Simulation summary

NpTeI (Pmmn, orthorhombic) by r2SCAN+rVV10 => hole effective mass along b 0.35 m0, hole eff. mass (a direction) 19 m0, effective mass of holes in the c direction 20 m0
RbLuCuS<sub>3</sub> (Cmcm, orthorhombic) by r²SCAN => V<sub>zz</sub> at the Rb nucleus 3.39 ×10²¹ V/m², η<sub>Q</sub>(Rb) 0.20, magnitude of the Rb quadrupole coupling constant 10.9 MHz, highest pure quadrupole resonance frequency of rubidium 5.51 MHz, V<sub>zz</sub> at the Lu nucleus 8.47 ×10²¹ V/m², η<sub>Q</sub>(Lu) 0.37
Ce<sub>3</sub>As<sub>2</sub>N<sub>2</sub> (C2/m, monoclinic) by r²SCAN => occupation n_4p per As atom 3.6, normalized first moment of the occupied As 4p projected density of states about the VBM -1.56 eV, occupation n_2p per N atom 3.7, normalized first moment of the occupied N 2p projected density of states about the VBM -2.67 eV
Y<sub>4</sub>Ru<sub>2</sub>Rh (R-3m, rhombohedral) by r²SCAN => ρ × λ (worst axis) 16.8 ×10⁻¹⁶ Ω m²